{"formula": "unsupported (100) nanosheet comprising 8 cationic layers of t-ZrO2 (P42/nmc)", "case": "(a, b, c) = (3.6, 3.6, 5.2) Å for indexing, 2:1 F-for-O exchange on both faces, 1 O replaced per face per 37 Å² cell", "xc": "one-shot HSE06 on r²SCAN+rVV10 orbitals and geometries", "remark": "not checked against measurements; it may have no barrier to the lower form; only metastable", "E_surf (mean of both faces, relative to the crystal and free HF and H2O at 0 K) [J m⁻²]": 0.24, "ΔE vs. bulk m-phase (P21/c) and free HF and H2O at 0 K [meV per cation]": 166.7}
{"formula": "unsupported (101) nanosheet comprising 5 cationic layers of t-Hf0.5Zr0.5O2 (P42/nmc)", "case": "indexed on a 3.6 × 3.6 × 5.2 Å cell, Hf and Zr in alternate planes, in-plane lattice relaxed, with areas as cut, bare", "xc": "one-shot HSE06 on r²SCAN+rVV10 orbitals and geometries", "remark": "not checked against measurements", "E_surf (mean of both faces) [J m⁻²]": 1.02, "ΔE vs. bulk monoclinic (P21/c) [meV per cation]": 412.8, "energy of the uncleaved crystal above the bulk monoclinic phase (space group P21/c) [meV per cation]": 125.9}
{"formula": "unsupported (001) nanosheet comprising 6 cationic layers of t-HfO2 (P42/nmc)", "case": "indexing cell 3.6 Å × 3.6 Å × 5.2 Å, NH3 uptake of 2 per 25 Å² per side", "xc": "LDA on r²SCAN+rVV10 geometries", "remark": "not checked against measurements; it may have no barrier to the lower form; only metastable", "E_surf (mean of both faces, relative to the crystal and free NH3 at 0 K) [J m⁻²]": 0.20, "energy above the monoclinic bulk (space group P21/c), with NH3 referenced to the free molecule at 0 K [meV per cation]": 166.1, "energy of adsorption on the initially bare film, per NH3 (negative when energetically favoured) [eV]": -1.232}
{"formula": "ZrSi2", "sg": "No. 63", "case": "(1 3 1) face, outer planes as cut: Si/Zr/Si2/ZrSi at depths of 0.0/0.1/0.2/0.4 Å, axes: 3.7 × 14.8 × 3.7 Å", "xc": "RPBE//rev-vdW-DF2", "remark": "not checked against measurements", "E_surf [J m⁻²]": 1.36}
{"formula": "substrate-free alpha-Al2O3 film (R-3c corundum) with (0001) orientation and 8 layers of cations", "case": "indexed with a = 4.8 Å, b = 4.8 Å, c = 13.0 Å, no adsorbates", "xc": "LDA on r²SCAN+rVV10 geometries", "remark": "not checked against measurements", "E_surf (mean of both faces) [J m⁻²]": 2.03, "energy relative to the bulk α (corundum, R-3c) phase [meV per cation]": 308.8, "unsigned vacuum potential jump ΔV_vac between opposite faces [eV]": 0.00}
{"formula": "substrate-free film of 8 cation planes cut parallel to (100) from a halite-type MgO crystal (Fm-3m)", "case": "pristine surface", "xc": "r²SCAN+rVV10", "remark": "not checked against measurements", "E_surf (mean of both faces) [J m⁻²]": 1.28, "energy relative to the bulk rock salt (Fm-3m) phase [meV per cation]": 175.6, "unsigned vacuum potential jump ΔV_vac between opposite faces [eV]": 0.00}
{"formula": "WAl5", "sg": "No. 182", "case": "(10-11) face, outer planes as cut: Al/Al/Al/Al at depths of 0.0/0.3/0.6/1.0 Å, number 3 by rising energy of 3 such terminations, which differ deeper down", "xc": "rev-vdW-DF2", "remark": "not checked against measurements", "E_surf (at mid-range chemical potentials) [J m⁻²]": 1.61, "E_surf (Al-poor limit) [J m⁻²]": 1.62, "E_surf (Al-rich limit) [J m⁻²]": 1.60}
{"formula": "Cu", "sg": "Fm-3m", "case": "(775) surface, unreconstructed, vicinal to (111)", "xc": "r²SCAN+rVV10 on rescaled PBEsol geometries", "remark": "not checked against measurements", "E_surf [J m⁻²]": 1.94, "experimental value": "Cu (Fm-3m): mean surface energy = 1.65 J/m² (solid-vapour)"}
{"formula": "PtSi", "sg": "No. 62", "case": "(1 1 0) face, outer planes as cut: Si/Si/Pt2/Si at depths of 0.0/0.4/1.0/1.5 Å, axes: 5.7 × 3.6 × 6.0 Å", "xc": "RPBE//rev-vdW-DF2", "remark": "not checked against measurements", "E_surf (at mid-range chemical potentials) [J m⁻²]": 1.17}
{"formula": "NiAl", "sg": "Pm-3m", "case": "(3 3 -1) surface, unreconstructed, vicinal to (110), lowest-energy edge termination in PBEsol at midway chemical potentials, whose least coordinated atom is Al with 7 neighbours, with 0.5 more Al atoms per period than the crystal and its terraces would have", "xc": "r²SCAN+rVV10 on rescaled PBEsol geometries", "remark": "not checked against measurements", "E_surf (chemical potentials midway between the pure elements' limits) [J m⁻²]": 2.19}
{"formula": "Rh2Si", "sg": "No. 62", "case": "(0 1 1) face, outer planes as cut: Rh2/Rh2/Rh2/Rh2 at depths of 0.0/0.9/1.3/2.2 Å, axes: 5.5 × 3.9 × 7.4 Å", "xc": "r²SCAN+rVV10//rev-vdW-DF2", "remark": "not checked against measurements", "E_surf (at mid-range chemical potentials) [J m⁻²]": 3.57}
{"formula": "isolated TiO2(110) slab of 12 cation layers cleaved from bulk anatase (I41/amd)", "case": "1 H2O adsorbed on each surface per 25 Å² cell", "xc": "PBEsol on r²SCAN+rVV10 geometries", "remark": "the same calculation in r2SCAN+rVV10 missed its lab check", "E_surf (mean of both faces, relative to the crystal and free H2O at 0 K) [J m⁻²]": 0.28, "energy of adsorption on the initially bare film, per H2O (negative when energetically favoured) [eV]": -1.447}
{"formula": "free-standing wurtzite (P6_3mc) GaN(11-20) slab with 10 cation layers", "case": "1 HCl adsorbed on each surface per 29 Å² cell", "xc": "r²SCAN+rVV10", "remark": "not checked against measurements", "E_surf (mean of both faces, relative to the crystal and free HCl at 0 K) [J m⁻²]": 0.62, "relative energy (bulk P63mc wurtzite plus free HCl at 0 K set to zero) [meV per cation]": 111.5, "energy of adsorption on the initially bare film, per HCl (negative when energetically favoured) [eV]": -2.800}
{"formula": "free-standing wurtzite (P6_3mc) AlN(10-10) slab with 6 cation layers", "case": "2×1 lateral supercell (A = 31 Å²), top and bottom surfaces each carrying 2 H2O", "xc": "LDA on r²SCAN+rVV10 geometries", "remark": "the same calculation in r2SCAN+rVV10 missed its lab check", "E_surf (mean of both faces, relative to the crystal and free H2O at 0 K) [J m⁻²]": -1.07, "energy of adsorption on the initially bare film, per H2O (negative when energetically favoured) [eV]": -3.400}
{"formula": "CoSi", "sg": "No. 198", "case": "(2 1 0) face, outer planes as cut: CoSi/Co/Si/CoSi at depths of 0.0/0.2/0.3/0.4 Å", "xc": "RPBE//rev-vdW-DF2", "remark": "not checked against measurements", "E_surf [J m⁻²]": 1.82}